r2SCAN meta-GGA gives tetragonal SrMg2Al2N4 (P4/m) an atomic volume of 12.3 Å3/atom.